DFT results

formula, space group, system, theory, result
Ba2SnPbO6, I4/m, -, r²SCAN, lattice constant a 5.931 Å; lattice constant c 8.484 Å; density 7.751 g/cm³; mean distance to the nearest neighbour 2.223 Å; shortest distance between two atoms 2.064 Å
rhombohedral ScS (scandium sulfide), R-3m, "Ti(Sc) center, biaxial ε∥ = +3% on (111), 25% Ti", PBE, lattice constant a 3.803 Å; lattice constant c 8.600 Å; mean distance from the doped site to its 6 nearest neighbours 2.637 Å; change in volume per atom -1.731 %